r2SCAN predicts that Zn/Hf co-substituted wurtzite Al0.67Sc0.33N with cation-site fractions of 8.33% Zn and 8.33% Hf (zero stress, one Al24Sc16Hf4Zn4N48 special quasirandom structure (SQS), single-domain) (remark: not checked against measurements) has a piezoelectric coefficient e31 of -0.71 C m⁻², a piezoelectric coefficient e15 of -0.20 C m⁻² and an effective thin-film piezoelectric coefficient e31,f of -3.08 C m⁻². PBEsol gives strontium-doped ZrO2 in the polar Pca2_1 phase, Sr on 3.12% of cation sites with compensating V_O on 1.56% of O sites (film orientation (001), biaxial strain -3%, alloy model: one Zr31SrO63 SQS, domain state: single, tensor axes: 1 = long axis, 3 = P direction from the fluorite reference) (remark: not checked against measurements) a piezoelectric coefficient e31 of -0.42 C m⁻², a piezoelectric coefficient e32 of -2.19 C m⁻², a piezoelectric coefficient e15 of 0.02 C m⁻² and a piezoelectric coefficient e24 of 0.85 C m⁻². PBEsol predicts that wurtzite Al0.75Sc0.25N with Ti on 12.5% of the cation sites and compensating vacancies on 4.17% of the cation sites (stress-free, one quasi-random Al28Sc12Ti6N48 cell, single domain) (remark: not checked against measurements) has a piezoelectric coefficient e31 of -0.78 C m⁻², a piezoelectric coefficient e15 of -0.14 C m⁻² and an effective thin-film piezoelectric coefficient e31,f of -5.39 C m⁻². r2SCAN gives Zn/Ti co-substituted wurtzite Al0.67Sc0.33N with cation-site fractions of 8.33% Zn and 8.33% Ti (zero stress, one Al24Sc16Ti4Zn4N48 special quasirandom structure (SQS), single-domain) (remark: not checked against measurements) a piezoelectric coefficient e31 of -0.66 C m⁻², a piezoelectric coefficient e15 of -0.19 C m⁻² and an effective thin-film piezoelectric coefficient e31,f of -2.84 C m⁻².